Computed values

Compound & System & Theory & Remark & Al-N bond length in the transition state (breaking bond) [Å] & Absolute value of the transition-state imaginary frequency, frozen slab [1/cm] & Bader charge on the adsorbate in the transition state (net) [e] & ZPE correction to Ea,fwd [eV] \\
\hline
the reaction Al(N(CH3)2)3* → Al(N(CH3)2)2* + N(CH3)2* on Al-terminated θ-CuAl2(001) precovered with 2.2 hfac per nm² & 1.83 nm² cell, hfac: hexafluoroacetylacetonate & rev-vdW-DF2 & the layer has a lower arrangement that the search missed; the surface itself rearranges; the layer rearranges into a higher form than its reference, and a lower one may exist; the search may have missed a lower arrangement of the layer & 3.02 & 45 & 0.09 & 0.00 \\